Simulation summary

Within r²SCAN, RbLuP$_2$S$_6$ (space group P$\bar{1}$) is found to have a heat of formation of -1.09 eV atom⁻¹.

Rh2Zn3 (space group P4/m) was studied in r²SCAN, where its n(Rh 4d) per atom summed over filled states equals 8.8, its Rh 4d-band center vs. E$_F$ (occupied states) equals -2.19 eV, its n(Zn 3d) per atom summed over filled states equals 10 and its Zn 3d-band center vs. E$_F$ (occupied states) equals -7.15 eV.

Within r²SCAN+rVV10, mercury tin sulfide (Hg$_2$Sn$_3$S$_8$) (space group C2/m) is found to have a n(Hg 5d) per atom summed over filled states of 9.9, a band center ε_5d − E$_{VBM}$ of occupied Hg states of -6.35 eV, a n(Sn 5s) per atom summed over filled states of 1.2, a band center ε_5s − E$_{VBM}$ of occupied Sn states of -7.84 eV, a n(Sn 5p) per atom summed over filled states of 2.0 and a n(S 3p) per atom summed over filled states of 4.7.

intermetallic TiNbMoIr (space group F$\bar{4}$3m) was studied in r²SCAN, where its C$_{abs}$/V of a small sphere in water (400–700 nm) equals 7.2 μm²/μm³ and its C$_{abs}$/V of a small sphere in water (700–1350 nm) equals 2.4 μm²/μm³.

Within r²SCAN, hafnium copper carbide (Hf$_4$CuC$_2$) (space group Cmcm) is found to have a worst-axis ρ$_{0λ}$ of 40.6 ×10⁻¹⁶ Ω m².

intermetallic NiCuAuZn (space group F$\bar{4}$3m) was studied in r²SCAN, where its average Bader volume per Ni atom equals 11.6 Å³, its average Bader volume per Cu atom equals 11.2 Å³, its average Bader volume per Au atom equals 18.3 Å³ and its average Bader volume per Zn atom equals 11.6 Å³.

lithium iron gallium oxide (Li$_3$Fe$_2$GaO$_6$) (space group P$\bar{3}$m1) was studied in r²SCAN+U, where its n(O 2p) per atom summed over filled states equals 5.2 and its band center ε_2p − E$_{VBM}$ of occupied O states equals -2.82 eV.

Sc2AgAl2 (space group C2/m) was studied in r²SCAN, where its average Bader charge of Sc equals 1.43 e, its average Bader charge of Ag equals -1.85 e and its average Bader charge of Al equals -0.50 e.

indium uranium bromide (InUBr$_5$) (space group C2/c) was studied in r²SCAN+U shifted to the HSE06 gap, where its long-wavelength index of refraction equals 1.94, its electronic dielectric constant equals 3.76, its 589 nm refractive index equals 2.03, its long-wavelength Δn equals 0.120, its double refraction for 589 nm light equals 0.157 and its photon energy hν at the 1 per micron onset of direct absorption equals 2.72 eV.

Within r²SCAN, intermetallic Ba$_2$CaPd$_9$ (space group R$\bar{3}$m) is found to have a density of electronic states at ε$_F$ of 0.82 per eV per atom.

intermetallic MgRh$_3$Al$_2$ (space group P$\bar{3}$m1) was studied in r²SCAN, where its V$_{zz}$ at the Mg nucleus equals 0.08 ×10²¹ V/m², its asymmetry parameter η of the Mg EFG tensor equals 0.00, its magnitude of C$_Q$(Mg) equals 0.406 MHz and its highest Mg NQR frequency equals 0.122 MHz.

The Mössbauer signal from 119Sn nuclei in Y$_2$Co$_2$SnGeC (space group Cm) was studied in r²SCAN, where its δ$_{IS}$ (Sn, rel. to CaSnO$_3$ or SnO$_2$) equals 1.77 mm/s, its ΔE$_Q$(Sn) equals -1.06 mm/s, its V$_{zz}$ at the Sn nucleus equals 12.8 ×10²¹ V/m² and its asymmetry parameter η of the Sn EFG tensor equals 0.07.